Calculated properties

We ran PET-MAD-S 1.6 (machine-learned potential) on NbPdGa in I4mm, no. 107 and found that its elastic constant C44 is 93.59 GPa, its Poisson's ratio (Hill average) is 0.328, its longitudinal speed of sound in a polycrystal is 5.178 km/s, its transverse speed of sound in a polycrystal is 2.620 km/s and its elastic Debye temperature is 350.7 K.
We ran PBEsol on the Pt$_3$Ni$_7$ (110) surface in Pmm2, no. 25 (thickness t = 6.3 Å) and found that its density of states within about 0.2 eV of the Fermi level is 1.793 states/eV per atom, its spin polarisation near the Fermi level is -71.32 % and its largest spin moment on one atom is 0.858 μB.
When the (110) surface of Nb3IrPt2 in P4/mmm (7.9 Å film) is calculated with HSE06 (remark: doubtful: it includes the strain energy of another functional's geometry), the surface energy is 2.81 J/m².
We ran N12 on the (100) surface of LiFeN in Pmn21 (4.3 Å film) and found that its largest spin moment on one atom is 2.012 μB.
We ran HSE06 on Ge$_2$Si in C2, no. 5 and found that its calculated widest gap near the Fermi level is 1.301 eV and its calculated gap between filled and empty levels is 1.301 eV.
When Te substituting for Se in a sheet of Mg2SeI2 (1 in 7) is calculated with vdW-DF2, the calculated widest gap near the Fermi level is 2.523 eV and the calculated gap between filled and empty levels is 2.523 eV.
We ran PBEsol+DMFT on a F$_\text{C}$ center in Ti$_2$AlC MAX phase in P6$_3$/mmc, no. 194 (1/8 substitution) and found that its largest lasting moment of a d shell in the paramagnet is 0.118 μB and its largest instantaneous moment of a d shell is 1.582 μB.
When the Cu$_5$Sn (100) surface in Cmmm, no. 65 (thickness t = 5.7 Å) is calculated with r2SCAN, the mean distance to the nearest neighbour is 2.514 Å, the distance between the film's outermost nuclei is 4.534 Å and the shortest distance between two atoms is 2.420 Å.